DFT results

β-gallium oxide in C2/m, no. 12, Ca–vacancy defect pair (Ca_Ga–V_O), charge 0, spin 1/2, on the O site with 3 Ga at a mean 1.91 Å and the Ga site with 6 O at a mean 2.00 Å, about C1 symmetry, nucleus: O with 3 Ga at 1.85 to 1.97 Å, 3.28 Å from the atom with the most spin by hybrid DFT (HSE06) (remark: this charge is never the stable one) -> ¹⁷O A-tensor eigenvalue of smallest magnitude -11.8 MHz, oxygen-17 hyperfine interaction tensor eigenvalue with the middle absolute value -11.9 MHz, oxygen-17 hyperfine interaction tensor eigenvalue farthest from zero -17.9 MHz, core contribution to the ¹⁷O Fermi contact term 1.30 MHz
HfO2 (hafnium oxide) in Pca2_1, no. 29, Ti–vacancy defect pair (Ti_Hf–V_O), charge -2, spin 1, on the O site with 4 Hf at a mean 2.18 Å, about C1 symmetry, nucleus: O with 2 Hf at 2.04 Å and 1 Ti at 2.19 Å, 2.19 Å from the atom with the most spin by hybrid DFT (HSE06) (remark: the electron may be partly the host's own) -> ¹⁷O A-tensor eigenvalue of smallest magnitude 1.97 MHz, oxygen-17 hyperfine interaction tensor eigenvalue with the middle absolute value 2.58 MHz, oxygen-17 hyperfine interaction tensor eigenvalue farthest from zero 3.33 MHz, core contribution to the ¹⁷O Fermi contact term -0.05 MHz
ordered Hf0.5Zr0.5O2 in Pc, no. 7, Si–vacancy defect pair (Si_Hf–V_O), polar orthorhombic phase, Hf and Zr in alternate (001) planes, charge -1, spin 1/2, on the O site with 2 Hf and 1 Zr at a mean 2.11 Å, about C1 symmetry, nucleus: O with 1 Si at 1.73 Å, 1 Hf at 2.09 Å and 1 Zr at 2.28 Å, 1.73 Å from the atom with the most spin by hybrid DFT (HSE06) -> ¹⁷O A-tensor eigenvalue of smallest magnitude -8.71 MHz, oxygen-17 hyperfine interaction tensor eigenvalue with the middle absolute value -10.0 MHz, oxygen-17 hyperfine interaction tensor eigenvalue farthest from zero -25.9 MHz, core contribution to the ¹⁷O Fermi contact term 3.46 MHz
α-alumina in R-3c, no. 167, F–Mg defect pair (F_O–Mg_Al), charge +1, spin 1/2, about C1 symmetry, nucleus: O with 4 Al at 1.86 to 2.01 Å, 2.62 Å from the atom with the most spin by hybrid DFT (HSE06) (remark: HSE06, which gave the structure, may spread the hole too far) -> ¹⁷O A-tensor eigenvalue of smallest magnitude 4.53 MHz, oxygen-17 hyperfine interaction tensor eigenvalue with the middle absolute value 4.59 MHz, oxygen-17 hyperfine interaction tensor eigenvalue farthest from zero -13.4 MHz, core contribution to the ¹⁷O Fermi contact term 4.69 MHz
monoclinic zirconia, C–Hf defect pair (C_O–Hf_Zr), charge -1, spin 1/2, on the O site with 4 Zr at a mean 2.21 Å, about C1 symmetry, nucleus: O with 1 Hf at 2.15 Å and 3 Zr at 2.19 to 2.26 Å, 2.69 Å from the atom with the most spin by hybrid DFT (HSE06) (remark: this charge is never the stable one) -> ¹⁷O A-tensor eigenvalue of smallest magnitude -4.06 MHz, oxygen-17 hyperfine interaction tensor eigenvalue with the middle absolute value -4.21 MHz, oxygen-17 hyperfine interaction tensor eigenvalue farthest from zero -19.0 MHz, core contribution to the ¹⁷O Fermi contact term 3.60 MHz